Formula, Case, Theory, Remark, Nuclear quadrupole interaction constant C_Q(¹¹⁵In) [MHz]
amorphous InGaZnO4 of low density (5.24 g/cm³), "In atom (bonded to 5 O; 3.06 Å from the defect) at an O vacancy (charge 0; the missing O was bonded to 1 In, 1 Ga and 1 Zn; nearest metals Zn at 1.7 Å, In at 1.7 Å, Ga at 2.8 Å, In at 3.1 Å and Ga at 3.3 Å)", HSE06 on r2SCAN geometries, "such values missed their lab check, which had only other elements; a learned potential made the glass", 229